Calculated properties

In2GaAl2Sb5 (space group R3m) was studied in GGA-PBEsol, where its mean atomic volume equals 31.2 Å^3/atom.

Within GGA-PBEsol, Bi2 Hg1 In1 P2 (space group Pm) (lattice fixed to that of InHgBi<sub>2</sub>As<sub>2</sub>) is found to have a theoretical band gap of 0.00 eV.

Within LDA, Ba1 P1 Pd1 (space group P6<sub>3</sub>/mmc) is found to have an enthalpy of formation of -0.99 eV per atom.

Ca1 Ga2 Pd1 Si1 (space group I4mm) was studied in r²SCAN, where its enthalpy of formation equals -0.62 eV per atom.

Bi1 Mg4 N6 Sb1 (space group Cm) was studied in AM05, where its theoretical lowest direct band-gap energy E<sub>dir</sub> equals 0.934 eV.

Within PBEsol+DMFT, ordered YHf<sub>0.5</sub>Ti<sub>0.5</sub>NO<sub>2</sub> (space group C2) is found to have a largest local d moment surviving at long times in the paramagnet of 0.000 μ_B and a maximum equal-time d-shell moment of 1.262 μ_B.

Within r²SCAN, Rh2Cd3In (space group Fmmm) (remark: doubtful: the reference from which the result counts may be unsound) is found to have an E<sub>mix</sub> (ref. RhIn<sub>2</sub> and RhCd<sub>2</sub>, both I4/mcm) of -47.25 meV per atom.

Within GGA-PBEsol, Hf1 Mo1 Zr1 (space group I4mm) is found to have a ρλ figure of merit for basal-plane transport of 5.814 10⁻¹⁶ Ω m² and a product of resistivity and electron mean free path along the c direction of 11.28 10⁻¹⁶ Ω m².